DFT results

elemental silicon (Si) (No. 227), Rh replacing Si at the 90° Lomer dislocation, Burgers vector 1/2⟨110⟩, line along ⟨110⟩, glide plane (001), core structure: 5/7 ring, one defect per 15.4 Å of line; DFT-r2SCAN (remark: this method missed its lab check; the crystal between the cell's cores is strongly sheared); binding energy to the dislocation (positive if they attract, Fermi level at mid-gap, charge -1 at the core and +1 in the bulk) 0.85 eV; binding energy to the dislocation (positive if they attract, charge +1) 0.32 eV; binding energy to the dislocation (positive if they attract, charge 0) 0.71 eV; binding energy to the dislocation (positive if they attract, charge -1) 1.23 eV